Simulation summary

2H-MoS$_{2}$:V (P63/mmc, 12.5% Mo-site substitution, [V] = 2.3×10²¹ cm⁻³) (layered crystal in bulk form, neutral dopant superlattice, r2SCAN+rVV10 cell parameters of the undoped host, SOC excluded) was studied in r2SCAN on r2SCAN+rVV10 geometries (remark: the same calculation in HSE06 missed its lab check; the band is ill-defined at some k-points), where its optical effective mass of the valence-band holes equals 0.964 m0 and its ħω_p equals 1.82 eV.

Within r²SCAN, 4H-SiC (P63mc) with Al on 6.25% of the Si sites (3.0×10²¹ cm⁻³) (periodic array of neutral dopants, site beside 4 C (hexagonal), at the undoped r2SCAN lattice, site symmetry 3m, no spin-orbit coupling) (remark: the same calculation in HSE06 missed its lab check; another form is close in energy, and other methods may prefer it; the mass is rough, as the band is strongly mixed) is found to have an optical effective mass of the valence-band holes of 1.39 m0 and a ħω_p of 1.73 eV.

Al-doped SiGe (F-43m, 7.3×10²⁰ cm⁻³, 3.12% of Ge sites substituted) (ordered alloy, neutral dopants in a periodic supercell, undoped r2SCAN lattice parameters, without SOC) was studied in TASK on r2SCAN geometries (remark: the same calculation in HSE06 missed its lab check), where its optical effective mass of the valence-band holes equals 0.298 m0 and its ħω_p equals 1.84 eV.

Si3Ge (P-4m2) with Al on 12.5% of the Ge sites (1.5×10²¹ cm⁻³) (ordered alloy, periodic array of neutral dopants, at the undoped r2SCAN lattice, no spin-orbit coupling) was studied in HSE06 on r2SCAN geometries (remark: this method missed its lab check), where its optical effective mass of the valence-band holes equals 0.379 m0 and its ħω_p equals 2.34 eV.